Computed values

formula; system; method; remark; energy gain on adsorption of an isolated atom, E(slab) + E(free atom) − E(adatom/slab) [eV]
single molybdenum adatom on the (110) surface of tungsten with half a monolayer of oxygen ordered (2×1) in threefold hollow sites; including any reaction with the surface; r2SCAN+rVV10; "this method missed its lab check; it reacts with the surface, and a lower structure may well be missing"; 3.63
single Rh adatom on α-cristobalite SiO2(101) with 4.9 single silanols per nm²; unreacted with the surface; HSE06+D3(BJ)//r2SCAN+rVV10; "the same calculation in r2SCAN+rVV10 missed its lab check; may include a change of the surface itself"; 0.99
single In adatom on monolayer WSe₂; unreacted with the surface; rev-vdW-DF2; the same calculation in r2SCAN+rVV10 missed its lab check; 0.94
adsorbed Co monomer on clean θ-TaN(0001) (Ta-terminated); unreacted with the surface; RPBE; the same calculation in r2SCAN+rVV10 missed its lab check; 4.43
a single Ag adatom on bare TiN(111), ending in Ti; unreacted with the surface; RPBE; "the same calculation in r2SCAN+rVV10 missed its lab check; the program warned about an electronic state; the slab's magnetism may be an artefact"; 2.50
single Cu adatom on bare rutile TiO2(110); unreacted with the surface; HSE06+D3(BJ)//r2SCAN+rVV10; "the same calculation in r2SCAN+rVV10 missed its lab check; the program warned about an electronic state; depends on the slab's thickness"; 1.45
a single Al adatom on bare Ge(100), with buckled dimers (p(2×2)); unreacted with the surface; r2SCAN+rVV10; this method missed its lab check; 3.00
single Ag adatom on uncoated ZrN(100); unreacted with the surface; r2SCAN+rVV10; this method missed its lab check; 2.12
single Sb_ad on Si(111) with all top-layer Si atoms singly H-terminated; unreacted with the surface; rev-vdW-DF2; "the same calculation in r2SCAN+rVV10 missed its lab check; rests on an intact structure that is metastable against reacting with the surface"; 0.19
single Pt adatom on monolayer WS₂; unreacted with the surface; PBEsol; "the same calculation in r2SCAN+rVV10 missed its lab check; the program warned about an electronic state"; 3.33
a single Rh adatom on bare TaC(100); unreacted with the surface; RPBE; the same calculation in r2SCAN+rVV10 missed its lab check; 4.23
lone Cu ad-atom on Ti(0001); unreacted with the surface; PBEsol; "the same calculation in r2SCAN+rVV10 missed its lab check; the program warned about an electronic state; the slab's magnetism may be an artefact"; 3.88
single Ti adatom on uncoated RuO₂(110); including any reaction with the surface; r2SCAN+rVV10; "this method missed its lab check; it reacts with the surface, and a lower structure may well be missing; the slab's magnetism may be an artefact"; 7.74
single In adatom on uncoated MgO(100); unreacted with the surface; PBEsol; the same calculation in r2SCAN+rVV10 missed its lab check; 0.77
single Mo adatom on bare bixbyite In2O3(111); including any reaction with the surface; rev-vdW-DF2; "the same calculation in r2SCAN+rVV10 missed its lab check; it reacts with the surface, and a lower structure may well be missing"; 6.28
single gold atom supported on bare m-HfO₂(1̄11); unreacted with the surface; rev-vdW-DF2; the same calculation in r2SCAN+rVV10 missed its lab check; 1.14